Computed values

Task: estimate the ωB97X-D3(BJ) result for the gas-phase reaction GaH(CH₃)₂ + H₂ → GaH₂(CH₃) + CH₄.
Answer: 298 K reaction entropy at 1 bar 13.6 J/(mol K) and ΔZPVE from reactants to products 14.3 kJ/mol

Q: What does ωB97X-D3(BJ) give for the gas-phase reaction Nb(CH₃O)F₄ + CH₃OH → Nb(CH₃O)₂F₃ + HF?
A: The 298 K reaction entropy at 1 bar is -22.9 J/(mol K) and the ΔZPVE from reactants to products is -5.7 kJ/mol.

Q: What does ωB97X-D3(BJ) give for WBr₅ + Al(CH₃)₃ → W(CH₃)Br₄ + Al(CH₃)₂Br (gas-phase ligand exchange)?
A: The 298 K reaction entropy at 1 bar is 4.8 J/(mol K) and the ΔZPVE from reactants to products is 3.8 kJ/mol.

Task: estimate the ωB97X-D3(BJ) result for WO₂Cl₂ + BBr₃ → WO₂BrCl + BBr₂Cl (gas-phase ligand exchange).
Answer: 298 K reaction entropy at 1 bar 14.2 J/(mol K) and ΔZPVE from reactants to products 0.4 kJ/mol

Q: What does ωB97X-D3(BJ) give for the gas-phase oxidative addition Rh(EtCp)(CO) + PH3 → RhH(EtCp)(PH2)(CO)?
A: The 298 K reaction entropy at 1 bar is -167.1 J/(mol K) and the ΔZPVE from reactants to products is 12.0 kJ/mol.

Task: estimate the ωB97X-D3(BJ) result for the gas-phase reaction WO(CH₃O)₃Cl + CH₃OH → WO(CH₃O)₄ + HCl.
Answer: 298 K reaction entropy at 1 bar -32.2 J/(mol K) and ΔZPVE from reactants to products -11.4 kJ/mol

Q: What does ωB97X-D3(BJ) give for the gas-phase reaction HCl + Si(CH3)(OSiH3)3 → CH4 + SiCl(OSiH3)3 (second reactant: a molecular model of a methyl; surface modeled: a low-k organosilicate)?
A: The 298 K reaction entropy at 1 bar is 9.1 J/(mol K).

Q: What does ωB97X-D3(BJ) give for the gas-phase reaction MoH2Cp2 + Si(NH2)(OSiH3)3 → MoH2(NH2)Cp + Si(OSiH3)3(cyclo[CHCHCHCHCH]) (second reactant: a molecular model of an amino group on oxide; surface modeled: silicon oxynitride)?
A: The 298 K reaction entropy at 1 bar is 22.6 J/(mol K) and the ΔZPVE from reactants to products is -9.1 kJ/mol.